DFT results

## Cd₂SeTe in P-4m2, P_Te, -2.4% biaxial strain in the (001) plane, 1/8 doping
DFT-PBEsol results
remark: doubtful
substitution energy E_sub: 1.3 eV

## ZrHfN in Pmn2₁, Nb_Zr, sublattice concentration 1/8
DFT-r2SCAN results
density of states N(E) averaged over approximately E_F ± 0.4 eV: 0.399 states/eV per atom